DFT results

r2SCAN run on Y2NiPtC (P4/mmm) finished: mass density = 8.344 g/cm^3, mean nearest-neighbor separation = 2.322 angstrom, unit-cell edge length a = 4.955 angstrom, unit-cell parameter c = 3.596 angstrom, mean bond length between the Pt site and its 8 nearest neighbours = 3.061 angstrom
HSE06 run on Pb2Li2Se3 (C2/m, no. 12) finished: mass density = 6.009 g/cm^3, mean nearest-neighbor separation = 2.619 angstrom, unit-cell edge length a = 13.86 angstrom, b lattice parameter = 4.341 angstrom, unit-cell parameter c = 6.933 angstrom, β (conventional cell) = 118.2 °
r2SCAN run on SnCu2Rh (C2/m, no. 12) finished: mass density = 10.16 g/cm^3, mean nearest-neighbor separation = 2.699 angstrom, average distance between Sn and its 12 nearest neighbours = 2.722 angstrom
r2SCAN run on CuIrRuTa (Pmmm, no. 47) finished: mass density = 15.70 g/cm^3, mean nearest-neighbor separation = 2.669 angstrom, unit-cell edge length a = 3.600 angstrom, b lattice parameter = 3.941 angstrom, unit-cell parameter c = 4.009 angstrom, mean bond length between the Cu site and its 12 nearest neighbours = 2.725 angstrom